Calculated properties

compound & symmetry & system & theory & remark & result & experiment \\
\hline
L12 Au$_3$Cu & - & +1.5% biaxial strain parallel to (001), zero out-of-plane strain & EAM (force field) & without LO-TO splitting & highest zone-center phonon 144 cm⁻¹ & - \\
CaAl$_2$ZrO$_6$ (calcium aluminum zirconium oxide) & R32 & - & DFT-PBE & - & hole mass (harmonic mean over directions) 1.006 m_e & - \\
AsIn$_2$P & P3m1 & +1% (0001) biaxial strain & AM05 & doubtful: the gap is so narrow that the bands may be crossed or inverted & calculated band gap 0.08 eV & - \\
Mn-Fe compound MnFe$_4$ & I4/mmm & - & PET-OMat-S (machine-learned potential) & - & lowest optical phonon at the zone centre (negative if imaginary) 122.7 cm⁻¹ & - \\
Cu & Fm-3m & - & DFT-PBEsol & - & elastic constant C44 93.05 GPa; Poisson's ratio (Hill average) 0.342; longitudinal speed of sound in a polycrystal 5.167 km/s; transverse speed of sound in a polycrystal 2.529 km/s; elastic Debye temperature 375.9 K & C44 75.8 GPa (fcc), Poisson's ratio 0.35 (fcc), longitudinal speed of sound 4.7 km/s (polycrystal, 293 K), transverse speed of sound 2.27 km/s (approximate), Debye temperature 315 K (3-layer polytype, calorimetric, Debye curve fitted where Cm = half of 3R) \\
AsIn$_2$Sb & P$\bar{4}$m2 & - & DFT-PBE & doubtful & elastic constant C44 26.74 GPa; Poisson's ratio (Hill average) 0.302; Vickers hardness (empirical estimate) 2.956 GPa; longitudinal speed of sound in a polycrystal 3.571 km/s; transverse speed of sound in a polycrystal 1.901 km/s; elastic Debye temperature 197.8 K & - \\
BBe$_2$F$_2$LiO$_3$ & R32 & - & AM05 & doubtful & hole mass (harmonic mean over directions) 2.236 m_e & - \\
Mn-Fe compound MnFe$_3$ & Pmm2 & -1.6% (010) biaxial strain & DFT-PBE & - & volume 10.1 Å³ per atom & - \\
ZrSiSe & P4/nmm & - & DFT-PBEsol & - & density 6.094 g/cm³; mean distance to the nearest neighbour 2.673 Å; lattice constant a 3.595 Å; lattice constant c 8.359 Å; mean distance from the Se site to its 5 nearest neighbours 2.802 Å & density 5.98 g/cm³ (tetragonal, X-ray density), a = 3.63, c = 8.36 Å (PbFCl type, X-ray diffraction) \\
ZrHfO$_4$ (zirconium hafnium oxide) & P$\bar{4}$m2 & -1% (001) biaxial strain & GW (G₀W₀@PBE) & - & calculated band gap 5.95 eV & - \\
In$_3$Cu$_5$O$_4$ (indium copper oxide) & C2/m & - & DFT-PBEsol & - & lattice constant a 10.75 Å; lattice constant b 6.505 Å; lattice constant c 5.710 Å; density 6.366 g/cm³; mean distance to the nearest neighbour 1.977 Å; β of the conventional cell 108.4 ° & - \\
CGe$_3$ & C2/m & - & LDA+SOC & - & density of states within about 0.2 eV of the Fermi level 0.078 states/eV per atom & - \\